Computed values

Task: estimate the DD-PBE0 on HSE06 geometries result for N on O's site next to Na on Mg's site in MgO in Fm-3m (charge 0, spin 1, about C2v symmetry, nucleus: Mg with 5 O at 1.99 to 2.09 Å and 1 N at 2.19 Å, 2.19 Å from the atom with the most spin) (remark: the isotropic part lacks core polarization).
Answer: A_iso(²⁵Mg) 0.41 MHz and axial component b of the ²⁵Mg hyperfine tensor (A∥ = A_iso + 2b) -0.98 MHz